DFT results

We ran DFT-r2SCAN on Hf$_2$Ir$_2$Zn (P4/mbm, No. 127) and found that its electronic density of states near the Fermi level (within about 0.2 eV) is 0.615 states/eV per atom. When Co$_3$Si (P6$_3$/mmc, No. 194) (+2% [0001] uniaxial strain) is calculated with DFT-PBEsol, the electronic density of states near the Fermi level (within about 0.2 eV) is 1.137 states/eV per atom, the strain energy is 5.466 meV/atom and the uniaxial stress (+ tensile, − compressive) is 8.585 GPa.